Calculated properties

YMg3Ni8 (space group R3m, no. 160)
functional: r2SCAN meta-GGA
occupation n_4d per Y atom: 2.7
centre of gravity of the occupied Y 4d states with respect to the Fermi energy: -2.62 eV
occupation n_3d per Ni atom: 8.9
centre of gravity of the occupied Ni 3d states with respect to the Fermi energy: -1.83 eV

CrV2Te6 (space group C2/m, no. 12)
functional: r2SCAN+rVV10
volume scaling exponent of the magnetic moment: 0.55
bulk modulus of elasticity: 33.4 GPa

HfVB4 (space group Immm, no. 71)
functional: r2SCAN meta-GGA
site-resolved magnetic moment (Hf): -0.03 Bohr magnetons
site-resolved magnetic moment (V): 0.70 Bohr magnetons

Sr5Ca2 (space group C2/c)
functional: r2SCAN meta-GGA
ωp: 0.80 eV
square root of the mean-square Fermi velocity: 1.77 ×10⁵ m/s
product of resistivity and mean free path: 155 ×10⁻¹⁶ Ω m²
min. plasma freq.: 0.60 eV
largest intraband plasma frequency: 1.07 eV
ρ × λ (best axis): 90.4 ×10⁻¹⁶ Ω m²